With DFT-LDA, we obtain for ZrO$_2$ in the tetragonal P42/nmc structure with Be replacing 3.12% of the cations, charge-balanced by vacancies on 1.56% of the O sites (ε$_{xx}$ = ε$_{yy}$ = 0% referred to the polar phase's (111) plane, this phase's own lowest-energy orientation, one SQS realization, Zr$_{31}$BeO$_{63}$) (remark: the same calculation in r2SCAN+rVV10 missed its lab check) a ⟨ε^S⟩, static relative permittivity of 37.0, a static permittivity normal to the film at fixed strain, with its fourfold axis at about 55° to the film's normal of 33.1, a minimum principal static dielectric constant (clamped, constant strain) of 21.3, an intermediate principal value of the clamped static dielectric tensor of 40.4 and a maximum principal static dielectric constant, strain-clamped of 49.4.
Calculations on the gas-phase dissociative ionization e⁻ + AlH2Me → AlH2⁺ + CH3 + 2 e⁻ with PBE0-D3(BJ)//ωB97X-D3(BJ) (remark: not checked against measurements) yield a 0 K thermochemical limit for the reaction of 10.57 eV.
With HSE06 hybrid DFT, we obtain for V_O in a-In-Ga-Zn-O (In:Ga:Zn = 1:3:2) (168-atom model no. 7) (remark: a learned potential made the glass; not checked against measurements) an E$_m$ (long-range, from the deepest site), q = +2 of 1.37 eV.
Calculations on fcc Ir(111) with 7.8 O atoms per nm², deposited at random and annealed (mean of 2 samples, 102 Å² surface cell) with r2SCAN + Boltzmann transport (remark: this method missed its lab check) yield a 1 - p (0 for a specular surface) of 0.930 and a thickness-normalised excess resistivity Δρ·d for one surface of a thick film of 5.45 μΩ cm nm.
Calculations on gaseous MoF2(OH)⁻ (triplet, anion of: difluoro(hydroxo)molybdenum) with B2GP-PLYP-D3(BJ)//ωB97X-D3(BJ) (remark: the singlet is spin-contaminated, so the true gap is probably about twice this; a ground state's spin is unsure; spin-contaminated) yield a S–T gap E$_{singlet}$ − E$_{triplet}$ (without ZPVE) of 0.42 eV.
With scalar-relativistic Hartree-Fock, we obtain for a two-atom system of uncharged Ne and Pb in free space (energy: CM frame, scattering: classical, potential: repulsive part, state: lowest found) (remark: not checked against measurements) a diffusion cross-section Q⁽¹⁾ at E = 100 eV of 3.81 Å², a diffusion cross-section Q⁽¹⁾ at E = 300 eV of 2.30 Å², a diffusion cross-section Q⁽¹⁾ at E = 1000 eV of 1.17 Å² and a diffusion cross-section Q⁽¹⁾ at E = 3000 eV of 0.573 Å².
With transition-state theory on r2SCAN+rVV10, we obtain for the reaction SiCl2(g) + Cl* → SiCl3* (insertion in a surface bond) at a surface Si atom that is rebonded to a step on Cl-covered Si(001)-2×1 with rebonded SB steps (4.73 nm² cell) (remark: not checked against measurements) a lg(r/s⁻¹) per free surface site, gas → TS, 1 Torr, 400 °C of 1.1, a lg(r/s⁻¹) per free surface site, gas → TS, 1 Torr, 600 °C of 1.2, a lg(r/s⁻¹) per free surface site, gas → TS, 1 Torr, 800 °C of 1.2, a lg(r/s⁻¹) per free surface site, gas → TS, 1 Torr, 1000 °C of 1.3, a common logarithm of the rate constant in s⁻¹ for the adsorbed reactant to cross the barrier at 400 °C of 8.0 and a common logarithm of the rate constant in s⁻¹ for the adsorbed reactant to cross the barrier at 600 °C of 9.1.
With r2SCAN+rVV10, we obtain for a free-standing (001) film of 6 cation layers cut from α-PbO2-type (Pbcn) TiO2 (indexed on a 4.5 × 5.5 × 4.9 Å cell, bare) (remark: not checked against measurements) a layer-resolved ECoN averaged over both slab faces, cation layer 1 from the surface of 4.3, a layer-resolved ECoN averaged over both slab faces, cation layer 2 from the surface of 5.5 and a layer-resolved ECoN averaged over both slab faces, cation layer 3 from the surface of 5.5.
Calculations on wurtzite-type GaN with scandium substituted on 66.7% of the cation sites (0 GPa, Sc$_{32}$Ga$_{16}$N$_{48}$ quasirandom supercell, single configuration) with r2SCAN+rVV10 yield an effective coordination number of Sc of 4.6, a mean bond distance of Sc to its bonded neighbours of 2.139 Å, an effective coordination number of Ga of 4.0, a mean bond distance of Ga to its bonded neighbours of 1.990 Å, an effective coordination number of N of 4.2 and a mean bond distance of N to its bonded neighbours of 2.082 Å.
Calculations on a tungsten-for-gallium substitution in ZB GaAs (charge state +1, 2 unpaired electrons, free-carrier scattering neglected, defect concentration 1 × 10²⁰ cm⁻³) with r2SCAN + T-matrix and Boltzmann transport (remark: this method missed its lab check on dopants that give free carriers; the defect's scattering is probably a little low; leaves out scattering by the defect's spin or reorientation) yield a LTC at 300 K with the defect modelled solely by changes in interatomic force constants of 33.7 W m⁻¹ K⁻¹.
Calculations on B on In's site at the antiphase boundary on (110) in InP (space group F-43m) (after sliding sideways from the ideal structure, charge 0) with r2SCAN meta-GGA (remark: not checked against measurements; the reference site may not be converged) yield an E$_{seg}$ at the site nearest the fault plane, negative for binding of -0.299 eV.
Calculations on perovskite CaTiO3 with 1 Ta for Ti and 1 N for O in 8 formula units (lowest arrangement found, stress-free, space group P1, pseudocubic axes a ≤ b ≤ c) with GGA-PBEsol (remark: the same calculation in PBEsol on the r2SCAN+rVV10 structure missed its lab check) yield an ε$_∞$ along a of 6.14, an electronic dielectric constant ε$_∞$ along b of 6.19 and a high-frequency dielectric constant along c of 6.54.